First-principles data

Calculations on Al_Si–V_Si in diamond cubic silicon (Fd-3m, cubic) (charge -1, spin 1, about D3d symmetry, nucleus: Si with 4 Si at 2.36 to 2.39 Å, 4.0 Å from the atom with the most spin, mean of 6 alike) with DFT-HSE06 (remark: the ground state is unsure; the isotropic part lacks core polarization) yield a weakest principal silicon-29 hyperfine coupling of -2.45 MHz, a ²⁹Si A-tensor principal component of second-largest magnitude of -2.51 MHz and a ²⁹Si principal hyperfine coupling constant of largest magnitude of -5.16 MHz.